Simulation summary

## Cu₃Pd [I4/mmm, tetragonal], (100) surface, film 7.4 angstroms in thickness
HISS+SOC results
remark: doubtful: the k-mesh, or the interpolation on it, may be too coarse
vacuum work function: 4.63 eV

## AlAgPdHf [F-43m, cubic], (110) surface, film 11.4 angstroms in thickness
optB86b-vdW results
vacuum work function: 4.34 eV

## Al₂IrV [Fm-3m, cubic], (110) surface, film 4.3 angstroms in thickness
DFT-PBEsol results
vacuum work function: 4.50 eV

## Mo₅Ta [P-3m1, trigonal], (10-10) surface, film 15.5 angstroms in thickness
MS0 results
vacuum work function: 4.01 eV

## YPd2Sn [P63/mmc], (10-10) surface, 3.9 Å film
DFT-HSE06 results
vacuum work function: 3.53 eV

## Ga₂TiZr₂ [P4/mbm, tetragonal], (100) surface, film 7.0 angstroms in thickness
BEEF-vdW results
vacuum work function: 3.99 eV

## Ni₃Sr₂, slab model of the (110) surface, ≈9 Å thick, Sr → La substitution at the outermost Sr sites
vdW-DF2 results
vacuum work function: 3.38 eV

## vanadium aluminum carbide [R3m, rhombohedral], (11-20) surface, film 5.8 angstroms in thickness
DFT-HSE06 results
vacuum work function: 4.15 eV